Computed values

r²SCAN predicts that Ta12Cr intermetallic in R-3m, rhombohedral has an average net Bader charge per Ta atom of 0.04 e and an average net Bader charge per Cr atom of -0.45 e.
r²SCAN predicts that thulium copper germanide (TmCu2Ge2) in I4/mmm, tetragonal has an average net Bader charge per Tm atom of 1.65 e, an average net Bader charge per Cu atom of -0.15 e and an average net Bader charge per Ge atom of -0.68 e.